## tetragonal HfTi₅Nb₂N₈ (space group I4/mmm)
HSE06 results
D(E) averaged from about 0.4 eV below to about 0.4 eV above EF: 0.354 states/eV per atom
G_Hill: 202.4 GPa
isotropic Young's modulus in the Voigt–Reuss–Hill (VRH) scheme: 499.8 GPa
c11: 568.2 GPa
c12: 238.0 GPa
c13: 131.8 GPa

## Mg2C3 (space group P21/c), F substituting for C (2-fold site), 1 in 18
r2SCAN results
substitution energy: 4.2 eV

## trigonal PdAl₆Ge₂ (space group P31m)
HSE06 results
D(E) averaged from about 0.4 eV below to about 0.4 eV above EF: 0.274 states/eV per atom

## monoclinic ZrSn₂S₄Se₂ (space group C2/m), sheet, 1-layer slab
HISS results
E_vac − E_CBM: 5.4 eV

## monoclinic CdZn₃S₂Se₂ (space group Pm), neutral S on the Cd site, 32-atom supercell, referenced to the pure elements
r2SCAN+D3(BJ)-ATM results
formation enthalpy: 3.6 eV

## (100)-oriented tetragonal Ba₂Ag₂CoO₂Se₂ surface (space group I4/mmm), 8.1 Å thick film
LDA results
net spin moment: 0.2 μB per atom

## orthorhombic LaZr₂NiN₄ (space group Cmcm)
PBEsol+DMFT results
largest screened d-shell local moment in the paramagnetic phase: 0.254 μ_B
maximum equal-time d-shell moment: 1.065 μ_B

## (001)-oriented monoclinic CsInBr₂ surface (space group C2/c), 10.0 Å thick film
mTASK results
IP: 4.6 eV

## tetragonal InSb₂O₄Br (space group P4/mmm), Cl replacing Br, 1 out of 4
r2SCAN results
substitution energy: -0.3 eV

## tetragonal CaHI (space group P4/nmm), sheet, 3-layer stack
LDA results
IP: 6.5 eV

## triclinic BaBi₂F₁₂ (space group P1̄)
rVV10 results
G_Hill: 14.81 GPa
isotropic Young's modulus in the Voigt–Reuss–Hill (VRH) scheme: 37.35 GPa
νH: 0.262

## BaAg2HfSe4 (space group I222), (001) surface, 12.7 Å film
rMS-RPBEl results
calculated Eg^dir: 1.443 eV